First-principles data

Compound & Case & Functional & Remark & Result \\
\hline
clean Mo(110) & reaction Mo(MeCp)(CO)2(NO) → O* + C8H7MoNO2* (Mo(MeCp)(CO)2(NO) = dicarbonyl(methylcyclopentadienyl)(nitrosyl)molybdenum) at a full inhibitor layer of (dimethylamino)trimethylsilane (bound by SiMe3(NMe2) → SiC5H14N* + ½ H2; 2.0 per nm²), less one molecule per cell,, supercell area of 1.54 nm² & r2SCAN+rVV10 & not checked against measurements & reaction energy (from the separated reactants to the adsorbed products) -9.86 eV \\
SiH$_{3}$SiH$_{2}$SiH$_{2}$* → SiH$_{3}$SiH$_{2}$* + SiH$_{2}$* on Si-terminated NiSi$_{2}$(111) & - & rev-vdW-DF2 & not checked against measurements & reaction energy (each species adsorbed separately) -0.24 eV \\
dimerized Si(100)-(2×1) surface saturated with one H atom per dimer atom & reaction Si-H* + MoCp2H2 → Si-MoH(C5H5)2* + H2 (MoCp2H2 = bis(cyclopentadienyl)dihydridomolybdenum), supercell area of 1.18 nm² & rev-vdW-DF2//r2SCAN+rVV10 & not checked against measurements & reaction energy (from the separated reactants to the adsorbed products) -0.82 eV; reaction energy (from the separated reactants to the separated products) -0.75 eV; desorption energy of the gaseous product 0.07 eV \\
the reaction SiCl3F* → SiCl2F* + Cl* on Ni/Si-terminated NiSi(111) & - & r2SCAN+rVV10//rev-vdW-DF2 & not checked against measurements & reaction energy (each species adsorbed separately) -1.57 eV \\
MoCl$_{4}$* → MoCl$_{3}$* + Cl* on the Si-terminated Mo$_{3}$Si(110) surface & - & RPBE//rev-vdW-DF2 & this method puts whole depositions too far uphill & reaction energy (each species adsorbed separately) -0.43 eV \\
Langmuir–Hinshelwood step SiH$_{4}$* + Cl* → SiH$_{3}$* + HCl* on the Si termination of RhSi(011) (structure type MnP, lattice constants b < a < c) & - & r2SCAN+rVV10//rev-vdW-DF2 & not checked against measurements & reaction energy (each species adsorbed separately) 0.33 eV \\
the reaction cyclo[CH(O)CHCHCHCH]* → CHCHCHCHCHO* on Ni(111) & - & optB88-vdW//rev-vdW-DF2 & not checked against measurements & reaction energy (each species adsorbed separately) -0.19 eV \\
amorphous Si3N4 with 4.3 NH2 and 4.3 NH per nm² & reaction N-H* + Mo(NtBu)2(NMe2)2 → N-Mo(NtBu)2(NMe2)* + HNMe2 (Mo(NtBu)2(NMe2)2 = bis(tert-butylimido)bis(dimethylamido)molybdenum) at a full inhibitor layer of acetic acid (bound by AcOH + NH2* → C2H3O2* + NH3; 4.3 per nm²), 1.16 nm² cell & rev-vdW-DF2//r2SCAN+rVV10 & not checked against measurements; its edge-sharing tetrahedra may be unusually reactive; one patch of a glass that a learned potential made; the slab has a lower form & reaction energy (from the separated reactants to the adsorbed products) 1.35 eV; reaction energy (from the separated reactants to the separated products) 0.56 eV \\
dissociation of Ta(NH$_{2}$)Cl$_{2}$* into Ta(NH)Cl$_{2}$* and H* on N-terminated ε-TaN(10$\bar{1}$1) & - & optB88-vdW//rev-vdW-DF2 & this method puts whole depositions too far uphill & reaction energy (each species adsorbed separately) -1.45 eV \\
reaction cyclo[CCHCHCHCH]* → cyclo[CCCHCHCH]* + H* on Si-terminated C49-TiSi2(021) (axes a < c < b) & - & r2SCAN+rVV10//rev-vdW-DF2 & not checked against measurements & reaction energy (each species adsorbed separately) -0.45 eV \\
reaction Rh(acac)(cod)* + O* → Rh(CH3C(O)CHC(CH2)O)(cod)* + OH* on Rh(211) & acac: acetylacetonate, cod: 1,5-cyclooctadiene & rev-vdW-DF2 & this method puts whole depositions too far uphill & reaction energy (each species adsorbed separately) -1.20 eV \\
a-HfO$_{2}$ with a surface OH coverage of 6.7 per nm² & reaction [C5H7O2]* + HfI4 → I* + [C5H7O2]HfI3* at a full inhibitor layer of acetylacetone (enol) (bound by Hacac + OH* → C5H7O2* + H2O; 3.3 per nm²), less one molecule per cell,, supercell area of 1.19 nm² & ωB97M-V//r2SCAN+rVV10 & not checked against measurements; one patch of a glass that a learned potential made & reaction energy (from the separated reactants to the adsorbed products) -0.20 eV \\
organosilicate glass (SiCOH) with one methyl group to three Si (modelled as Si30C10O55H30) & reaction Si-O + H2O → Si-OH + H-O of one molecule with one Si-O bond, mean over 3 typical bonds & r2SCAN+rVV10 & this method missed its lab check on reaction energies; the glass is a bond-switching model & reaction energy (from the free gas and the empty glass, negative if favourable) 0.24 eV \\
loss of one I atom from adsorbed RuI$_{3}$ to the Ru(0001) surface, leaving RuI$_{2}$* and I* & - & r2SCAN+rVV10//rev-vdW-DF2 & this method puts whole depositions too far uphill & reaction energy (each species adsorbed separately) -0.28 eV \\
clean W(110) & reaction SiMe3Cl → C3H8ClSi* + H* (by C-H scission; SiMe3Cl = chlorotrimethylsilane), supercell area of 1.13 nm² & optB88-vdW//r2SCAN+rVV10 & not checked against measurements & reaction energy (from the separated reactants to the adsorbed products) -1.33 eV \\
reaction Al(CH3CH(CH2)CH3)(Me-amd)* → Al(CH3CH(CH2)CH3)* + Me-amd* on Al-terminated RuAl(100) & Me-amd: N,N'-dimethylacetamidinate & RPBE//rev-vdW-DF2 & this method puts whole depositions too far uphill & reaction energy (each species adsorbed separately) 0.09 eV \\
clean TiN(100) & reaction Ru(C6H6)(chd) → Ru(chd)* + C6H6* (Ru(C6H6)(chd) = (benzene)(1,3-cyclohexadiene)ruthenium) at a full inhibitor layer of bis(dimethylamino)dimethylsilane (bound by SiMe2(NMe2)2 → SiC4H12N* + C2H6N*; 1.1 per nm²), supercell area of 1.78 nm² & optB88-vdW//r2SCAN+rVV10 & not checked against measurements; its electronic state is in doubt & reaction energy (from the separated reactants to the adsorbed products) -0.45 eV \\
the reaction (Cp)* → cyclo[CCHCHCHCH]* + H* on Si-terminated tetragonal MoSi2(112) & - & rev-vdW-DF2 & not checked against measurements; the surface itself rearranges & reaction energy (each species adsorbed separately) -0.09 eV \\
hydrogenated amorphous silicon carbide (SiC:H) with 42% H (modelled as Si40C44H60) & reaction Si-C + H2O → Si-OH + H-C of one molecule with one Si-C bond, at one 1.9 Å bond picked as typical, with the attacked Si bonded to 4 C, and the leaving C to 2 H and 2 Si at angles of 106°, 108° and 109° to the bond & r2SCAN+rVV10 & this method missed its lab check on reaction energies; the glass is a bond-switching model & reaction energy (from the free gas and the empty glass, negative if favourable) 0.80 eV \\
the reaction Sc(CH3CH(CH2)CH3)Cl2* + H* → ScCl2* + CH3CH(CH3)CH3* on Al/Sc-terminated Al3Sc(111) & - & rev-vdW-DF2 & this method puts whole depositions too far uphill & reaction energy (each species adsorbed separately) -0.03 eV \\
amorphous Si2N2O with 1.7 NH2, 3.4 OH and 3.4 NH per nm² & reaction O-H* + HfCl4 → O-HfCl3* + HCl, 1.18 nm² cell & r2SCAN+rVV10 & not checked against measurements; its edge-sharing tetrahedra may be unusually reactive; one patch of a glass that a learned potential made; the slab has a lower form & reaction energy (from the separated reactants to the separated products) -0.35 eV \\
the reaction MoO2Br* → MoOBr* + O* on Mo/N-terminated β-Mo2N(001) & - & RPBE//rev-vdW-DF2 & this method puts whole depositions too far uphill & reaction energy (each species adsorbed separately) 0.41 eV \\
a-Al$_{2}$O$_{3}$ with a surface OH coverage of 7.2 per nm² & reaction O-[C4H12NSi]* + HfCl4 → O-HfCl3* + [C4H12NSi]Cl at a full inhibitor layer of bis(dimethylamino)dimethylsilane (bound by SiMe2(NMe2)2 + H* → SiC4H12N* + C2H7N; 1.8 per nm²), supercell area of 1.11 nm² & optB88-vdW//r2SCAN+rVV10 & not checked against measurements; one patch of a glass that a learned potential made; the separated products may be too high; the slab has a lower form & reaction energy (from the separated reactants to the separated products) -0.32 eV \\
loss of one H atom from adsorbed CHCF$_{2}$ to the Ir(111) surface, leaving CCF$_{2}$* and H* & - & RPBE//rev-vdW-DF2 & not checked against measurements & reaction energy (each species adsorbed separately) -0.16 eV \\
WO(OH)Cl$_{2}$* + H* -> WOCl$_{2}$* + H$_{2}$O* step on the Si-terminated tetragonal WSi$_{2}$(112) slab & - & r2SCAN+rVV10//rev-vdW-DF2 & this method puts whole depositions too far uphill; the surface itself rearranges & reaction energy (each species adsorbed separately) 0.81 eV \\
a-TiO$_{2}$ with a surface OH coverage of 4.1 per nm² & reaction [C4H9S]* + HfCl4 → Cl* + [C4H9S]HfCl3 at a full inhibitor layer of butanethiol (bound by BuSH + OH* → C4H9S* + H2O; 2.7 per nm²), supercell area of 1.46 nm² & HSE06-D3(BJ)//r2SCAN+rVV10 & not checked against measurements; in the adsorbed product the ligand only bridges to the surface; one patch of a glass that a learned potential made & reaction energy (from the separated reactants to the adsorbed products) -1.48 eV \\
Si0.5Ge0.5(100)-(2×1), with one Cl on each dimer atom & etch step (*Si)SiCl3 → *SiCl + SiCl2(g) (SiCl2 leaving; once the site has reacted with 2 Cl2), 1.22 nm² cell & rev-vdW-DF2//r2SCAN+rVV10 & not checked against measurements; includes the strain of a crowded layer; one random arrangement of the alloy & reaction energy (to the separated products, at the best site found) 0.51 eV; reaction energy (to the adsorbed products, before desorption) 0.44 eV \\
CH$_{2}$CHCH$_{2}$* → CH$_{2}$CH* + CH$_{2}$* step on the Si-terminated PtSi(011) surface, indexed with b < a < c & - & r2SCAN+rVV10//rev-vdW-DF2 & not checked against measurements & reaction energy (each species adsorbed separately) 0.88 eV \\
CH$_{3}$CH* + O* -> CH$_{2}$CH* + OH* on Co (0001) & - & rev-vdW-DF2 & not checked against measurements & reaction energy (each species adsorbed separately) 0.18 eV \\
reaction CH3CH(CH3)NC(CH3)(O)NCH(CH3)CH3* → iPr-amd* + O* on Cu(111) & iPr-amd: N,N'-diisopropylacetamidinate & optB88-vdW//rev-vdW-DF2 & not checked against measurements & reaction energy (each species adsorbed separately) -1.36 eV \\
the reaction Si3H8* + Cl* → SiH3SiH2SiH2* + HCl* on Ru/Si-terminated CsCl-type RuSi(110) & - & r2SCAN+rVV10//rev-vdW-DF2 & not checked against measurements; an adsorbate has partly split & reaction energy (each species adsorbed separately) 0.97 eV \\
a-SiO$_{2}$ with a surface OH coverage of 4.1 per nm² & reaction O-H* + Hf(MeCp)2Me(OMe) → O-Hf(MeCp)2(OMe)* + CH4 (Hf(MeCp)2Me(OMe) = methoxo(methyl)bis(methylcyclopentadienyl)hafnium), supercell area of 1.45 nm² & ωB97M-V//r2SCAN+rVV10 & not checked against measurements; one patch of a glass that a learned potential made; the reference surface relaxed to a lower form; the slab has a lower form & reaction energy (from the separated reactants to the separated products) -2.95 eV \\